First-principles data

formula	system	theory	remark	result
a free-standing (100) film of 6 cation layers cut from polar orthorhombic (Pca21) ZrO2	polar axis c, with 2 × (O replaced by NH) on each face per 26 Å² cell	HSE06 on r2SCAN+rVV10 geometries	not checked against measurements; the bare film is only metastable	energy of reaction of the bare film with NH3 to release H2O, per O replaced by NH (exothermic if negative) 1.042 eV
free-standing (101) slab of polar orthorhombic (Pca21) HfO2 with 8 cation layers	polar c axis, 1 O replaced with F (2 F per O) on each face of a 36 Å² surface cell	PBEsol on r2SCAN+rVV10 geometries	not checked against measurements; includes the effect of the field from its faces' net charge; the bare film is only metastable; it may have no barrier to the lower form; only metastable	reaction energy relative to the bare film per O replaced by 2 F, consuming HF and releasing H2O (negative if favorable) -3.116 eV